We ran r2SCAN meta-GGA on LiCa2C3H in P4/mbm, No. 127 and found that its mean Bader basin volume (Li) is 3.5 Å³, its mean Bader basin volume (Ca) is 12.6 Å³, its mean Bader basin volume (C) is 15.5 Å³ and its mean Bader basin volume (H) is 11.3 Å³.

We ran r2SCAN meta-GGA on LaMg4Al2 in Cmmm, No. 65 and found that its mean Bader basin volume (La) is 26.2 Å³, its mean Bader basin volume (Mg) is 14.2 Å³ and its mean Bader basin volume (Al) is 41.6 Å³.

When Hg2SiO4 in Fddd, No. 70 is calculated with r2SCAN+rVV10, the mean Bader basin volume (Hg) is 19.2 Å³, the mean Bader basin volume (Si) is 2.9 Å³ and the mean Bader basin volume (O) is 13.8 Å³.

When Ag2CdSiTeS3 in Cm, No. 8 is calculated with r2SCAN meta-GGA, the mean Bader basin volume (Ag) is 22.2 Å³, the mean Bader basin volume (Cd) is 21.5 Å³, the mean Bader basin volume (Si) is 8.2 Å³, the mean Bader basin volume (Te) is 37.9 Å³ and the mean Bader basin volume (S) is 27.2 Å³.

When RbCoCr2O8 in P-1 is calculated with r2SCAN+U, the mean Bader basin volume (Rb) is 27.9 Å³, the mean Bader basin volume (Co) is 7.0 Å³, the mean Bader basin volume (Cr) is 7.1 Å³ and the mean Bader basin volume (O) is 15.6 Å³.

We ran r2SCAN meta-GGA on MnAuZn4 in P6/mmm, No. 191 and found that its mean Bader basin volume (Mn) is 12.3 Å³, its mean Bader basin volume (Au) is 21.2 Å³ and its mean Bader basin volume (Zn) is 13.6 Å³.

We ran r2SCAN meta-GGA on Th2SbN2 in I4/mmm, No. 139 and found that its mean Bader basin volume (Th) is 21.4 Å³, its mean Bader basin volume (Sb) is 43.3 Å³ and its mean Bader basin volume (N) is 14.0 Å³.

We ran r2SCAN meta-GGA on K2PtRh2O6 in C2/m, No. 12 and found that its mean Bader basin volume (K) is 17.8 Å³, its mean Bader basin volume (Pt) is 13.5 Å³, its mean Bader basin volume (Rh) is 12.7 Å³ and its mean Bader basin volume (O) is 12.2 Å³.

When SrIrF6 in Fm-3m, No. 225 is calculated with r2SCAN meta-GGA, the mean Bader basin volume (Sr) is 17.8 Å³, the mean Bader basin volume (Ir) is 12.2 Å³ and the mean Bader basin volume (F) is 16.8 Å³.

We ran r2SCAN meta-GGA on TiCo2Zn in P4/mmm, No. 123 and found that its mean Bader basin volume (Ti) is 9.3 Å³, its mean Bader basin volume (Co) is 14.1 Å³ and its mean Bader basin volume (Zn) is 12.2 Å³.

When CH7CuN9 in C2/c, No. 15 is calculated with r2SCAN+rVV10, the mean Bader basin volume (Cu) is 9.8 Å³, the mean Bader basin volume (C) is 7.0 Å³, the mean Bader basin volume (N) is 13.1 Å³ and the mean Bader basin volume (H) is 3.5 Å³.

When K4GeBr6 in P4/mnc, No. 128 is calculated with r2SCAN+rVV10, the mean Bader basin volume (K) is 21.8 Å³, the mean Bader basin volume (Ge) is 17.8 Å³ and the mean Bader basin volume (Br) is 40.4 Å³.

When Cs2S in Pnma, No. 62 is calculated with r2SCAN+rVV10, the mean Bader basin volume (Cs) is 37.9 Å³ and the mean Bader basin volume (S) is 41.1 Å³.

When PdAgAuIn in F-43m, No. 216 is calculated with r2SCAN meta-GGA, the mean Bader basin volume (Pd) is 17.8 Å³, the mean Bader basin volume (Ag) is 16.1 Å³, the mean Bader basin volume (Au) is 20.2 Å³ and the mean Bader basin volume (In) is 15.8 Å³.

We ran r2SCAN+rVV10 on Na2SrBiH in P4/mmm, No. 123 and found that its mean Bader basin volume (Na) is 10.6 Å³, its mean Bader basin volume (Sr) is 21.3 Å³, its mean Bader basin volume (Bi) is 63.6 Å³ and its mean Bader basin volume (H) is 15.9 Å³.

When NaAgUSe3 in Cmcm is calculated with r2SCAN+rVV10, the mean Bader basin volume (Na) is 10.7 Å³, the mean Bader basin volume (Ag) is 20.5 Å³, the mean Bader basin volume (U) is 20.6 Å³ and the mean Bader basin volume (Se) is 33.2 Å³.